Calculated properties

| Compound | Space group | Case | Functional | Result |
|---|---|---|---|---|
| zincblende SiSn | - | +1% [111] uniaxial strain | GFN1-xTB (tight binding) | ΔE vs. the undeformed cell 0.651 meV/atom; σ (uniaxial, tension positive) 0.775 GPa |
| ZrAgGe | I4/mmm | +1% [110] uniaxial strain | PET-MAD-S 1.6 (machine-learned potential) | ΔE vs. the undeformed cell 1.401 meV/atom; σ (uniaxial, tension positive) 2.347 GPa |
| CaCuP | P63/mmc | -0.75% biaxial strain in the (0001) plane | PBEsol | ΔE vs. the undeformed cell 1.588 meV/atom; direction-averaged in-plane stress σ$_{ip}$ (positive for tension) -1.707 GPa |
| Na2CoSnO4 | C2/m | +1% biaxial strain in the (001) plane | PET-OMat-S (machine-learned potential) | ΔE vs. the undeformed cell 1.416 meV/atom; direction-averaged in-plane stress σ$_{ip}$ (positive for tension) 1.862 GPa |
| Sr$_{2}$TiNbO$_{6}$ | P4/mmm | under biaxial strain of +1.5% in the (001) plane | SevenNet-0 (machine-learned potential) | ΔE vs. the undeformed cell 5.607 meV/atom; direction-averaged in-plane stress σ$_{ip}$ (positive for tension) 4.481 GPa |
| ilmenite-type ZnGeO$_{3}$ | - | +1% biaxial (10-10) strain at constant perpendicular cell length | rigid-ion Morse (force field) | ΔE vs. the undeformed cell 2.572 meV/atom; direction-averaged in-plane stress σ$_{ip}$ (positive for tension) 4.110 GPa |
| Cd4S3Se | Pmm2 | -0.8% biaxial strain in the (001) plane | Stillinger-Weber (force field) | ΔE vs. the undeformed cell 1.163 meV/atom; direction-averaged in-plane stress σ$_{ip}$ (positive for tension) -0.915 GPa |
| YSc$_{3}$In$_{2}$N$_{6}$ | Cm | -0.75% [100] uniaxial strain | PBE | ΔE vs. the undeformed cell 0.498 meV/atom; σ (uniaxial, tension positive) -1.586 GPa |